Computed values

## orthorhombic Rb₂Ni₃S₄(110) surface (space group Fmmm, No. 69), 7.5 Å slab
DFT (r2SCAN) results
largest on-site spin moment: 0.680 Bohr magnetons

## VCo2Ni3 (space group Cm)
DFT (r2SCAN) results
remark: doubtful
density: 8.734 g/cm3
average nearest-neighbor distance ⟨d_NN⟩: 2.467 Å
unit-cell parameter a: 7.902 Å
unit cell dimension b: 3.545 Å
cell length c: 4.951 Å
cell angle beta (conventional cell): 109.0 degrees

## AlNbO4 (space group C2/c), (010) surface, 10.1 Å film
hybrid DFT (HSE06) results
calculated VBM–CBM gap: 4.5 eV

## tetragonal Mo₂GeSi₃ (space group P4mm, No. 99), Al_Ge center, substitution level 1/4
DFT (r2SCAN) results
electronic DOS in a window of about ±0.4 eV centered on the Fermi energy: 0.211 states/eV per atom

## GaAl3N3As (space group P3m1)
DFT (PBEsol) results
electronic DOS in a window of about ±0.2 eV centered on the Fermi energy: 0.140 states/eV per atom

## rhombohedral La₂CoAlO₆(11-20) surface (space group R-3, No. 148), 10.7 Å slab
DFT (r2SCAN) results
electron affinity χ: 4.4 eV

## cubic ZrRuCoGa (space group F-43m, No. 216), Zr_Ga[0] center, cell size N_atoms = 32
hybrid DFT (HSE06) results
electronic DOS in a window of about ±0.4 eV centered on the Fermi energy: 0.290 states/eV per atom

## monoclinic InAlTe₃(010) surface (space group P2₁/c, No. 14), 12.2 Å slab
PBEsol+D3(BJ) results
IP: 5.4 eV

## Fe4Co3, (001) film, about 10 Å thick ({100} on the underlying cubic axes), with Ru for the outermost Fe
DFT (LDA) results
net spin moment: 1.7 μ_B/atom

## orthorhombic Rb₂PdF₃Cl(110) surface (space group Amm2, No. 38), 7.1 Å slab
r²SCAN+SOC results
remark: doubtful: it includes the strain energy of another functional's geometry
surface energy: 0.2 J m-2

## cubic BaGa₂O₄ (space group Fd-3m, No. 227)
MS-B86bl results
ΔE_f: -1.8 eV/atom

## trigonal In₃PAs₂ (space group P3m1, No. 156), V_In[0] center (site 6 of 6), 48-atom cell, μ_i = μ_i(pure element)
r²SCAN+rVV10 results
remark: doubtful: it includes the strain energy of another functional's geometry
formation energy E_f: 3.7 eV

## PVS4 (space group C2/m)
HSE06+D3(BJ) results
remark: doubtful
calculated VBM–CBM gap: 0.5 eV

## ScAuZnAl, (110) thin film, around 9 angstroms thick, outermost zinc swapped out for mercury
HISS+SOC results
electronic DOS in a window of about ±0.2 eV centered on the Fermi energy: 0.292 states/eV per atom

## triclinic Pt₂Pd₈Sn (space group P-1, No. 2), Sn_Pt[0] center, 33-atom cell, μ_i = μ_i(pure element)
PET-MAD-S 1.6 (machine-learned potential) results
formation energy E_f: -1.8 eV

## monoclinic Ba₃SrCd₄Sb₄Br₄ (space group Pm, No. 6)
PET-MAD-S 1.6 (machine-learned potential) results
Voigt–Reuss–Hill shear modulus: 14.17 GPa
Young's modulus (Voigt–Reuss–Hill average): 36.13 GPa
max. Γ phonon freq. (computed cell): 145.2 cm^-1
Poisson's ratio (Voigt–Reuss–Hill average): 0.275
polycrystalline longitudinal sound velocity: 2.934 km s⁻¹
shear sound speed (polycrystalline): 1.636 km s⁻¹

## rhombohedral Sc₈SiAs₃Te₄ (space group R-3m, No. 166), V_As[0] center, cell size N_atoms = 32
HSEsol results
electronic DOS in a window of about ±0.4 eV centered on the Fermi energy: 0.364 states/eV per atom

## CaRuO₃, (001) thin film, around 8 angstroms thick, outermost oxygen swapped out for selenium
optPBE-vdW results
electronic DOS in a window of about ±0.2 eV centered on the Fermi energy: 0.661 states/eV per atom
electron spin polarization in an energy window around E_F: -1.61 %
largest on-site spin moment: 0.419 Bohr magnetons

## hexagonal Fe₃Si (space group P6₃/mmc, No. 194), In_Si center, In doping level: 25%
DFT (PBEsol) results
electronic DOS in a window of about ±0.4 eV centered on the Fermi energy: 0.910 states/eV per atom
electron spin polarization in an energy window around E_F: -18.75 %
total spin moment per cell: 24.14 Bohr magnetons
largest on-site spin moment: 2.083 Bohr magnetons

## rhombohedral Sc₈C₃N (space group R-3m, No. 166), V_Sc[0] center (next to 2 C and 1 N), cell size N_atoms = 24
DFT (LDA) results
electronic DOS in a window of about ±0.4 eV centered on the Fermi energy: 0.782 states/eV per atom

## hexagonal MgCuP (space group P6₃mc, No. 186)
hybrid DFT (HSE06) results
calculated E_g^dir: 1.143 eV

## trigonal Ta₃Nb₃W₂C₄ (space group P3m1, No. 156), V_C[0] center (next to 6 Ta), 48-atom cell, μ_i = μ_i(pure element)
DFT (PBEsol) results
formation energy E_f: 3.1 eV

## Ge5S2Se2Te (space group Cm), neutral Se vacancy (site 2 of 2), 30-atom cell, from the pure elements
mBEEF results
remark: doubtful: it includes the strain energy of another functional's geometry
formation energy E_f: 2.2 eV

## GaAlO2 (space group R-3m), F substituting for O, 1 in 14
DFT (LDA) results
remark: doubtful: it includes the strain energy of another functional's geometry
substitution energy E_sub: 0.2 eV